DFT results

PBEsol on r2SCAN geometries run on monoclinic HfO2(010) sandwiched between Mo(110) electrodes, interstitial O (1.5 Å outside the electrode's outer plane; nearest its centre are O at 0.0 Å, Hf at 2.1 Å and Mo at 2.2 Å) in a stack (remark: atoms' shifts narrowly missed their lab check; one small model of the interface) finished: Hf 4f ΔBE due to the defect (initial state, single atom, r = 2.1 Å from the defect centre) = -0.06 eV, Mo 3d ΔBE due to the defect (initial state, single atom, r = 2.2 Å from the defect centre) = 0.20 eV, defect-induced Mo 3d BE shift without final-state effects (mean of 2 atoms 2.3 Å from the defect center) = 0.25 eV, Hf 4f ΔBE due to the defect (initial state, single atom, r = 2.3 Å from the defect centre) = 0.13 eV, O 1s ΔBE due to the defect (initial state, single atom, r = 2.6 Å from the defect centre) = -0.19 eV, O 1s ΔBE due to the defect (initial state, single atom, r = 2.7 Å from the defect centre) = -0.17 eV
PBEsol on HSE06 geometries run on amorphous SiO2 capped with amorphous HfO2, interstitial O (charge +2; 5.4 Å into the amorphous HfO2 from the interface; nearest its centre are O at 0.0 Å, O at 1.4 Å and O at 1.4 Å) in a stack (remark: atoms' shifts narrowly missed their lab check; one small model of the interface; includes a wider rearrangement of the stack) finished: defect-induced chemical shift of the hafnium 4f binding energy (initial state, one atom, higher-valued of 2 environments at 3.3 Å from the defect centre) = 0.22 eV, defect-induced O 1s BE shift without final-state effects (mean of 2 atoms 3.3 Å from the defect center) = 0.06 eV, Hf 4f ΔBE due to the defect (initial state, single atom, r = 3.4 Å from the defect centre) = 0.46 eV
PBEsol on HSE06 geometries run on orthorhombic Hf0.5Zr0.5O2(100) on amorphous SiO2, O vacancy with added H (charge +1; 0.4 Å into the orthorhombic Hf0.5Zr0.5O2 from the interface; nearest its centre are H at 0.0 Å, Hf at 2.0 Å and Zr at 2.0 Å) in a stack (remark: atoms' shifts narrowly missed their lab check; one small model of the interface; the alloy is an ordered stand-in; includes a wider rearrangement of the stack) finished: Hf 4f ΔBE due to the defect (initial state, single atom, r = 2.0 Å from the defect centre) = 0.16 eV, Zr 3d ΔBE due to the defect (initial state, single atom, r = 2.0 Å from the defect centre) = 0.38 eV, O 1s ΔBE due to the defect (initial state, single atom, r = 2.4 Å from the defect centre) = 0.33 eV, defect-induced O 1s BE shift without final-state effects (one atom 2.5 Å from the defect center, lower signed value of the 2 site types there) = 0.10 eV, mean defect-induced chemical shift of the oxygen 1s binding energy (initial state, 2 atoms, higher-valued of 2 environments at 2.5 Å from the defect centre) = 0.33 eV, Si 2p ΔBE due to the defect (initial state, single atom, r = 2.7 Å from the defect centre) = 0.45 eV